Computed values

According to HSE, the (10-10) surface of La3BeAlS7 (P63) (ending in half a plane of Al over S, from the bulk band edges) has an electron affinity χ of 2.72 eV.